Computed values

At the DFT-r2SCAN level, GeTi3O8 [P2/m] shows a calculated max. energy gap near EF of 2.002 eV and a calculated energy separation between the highest filled and lowest empty states of 2.002 eV.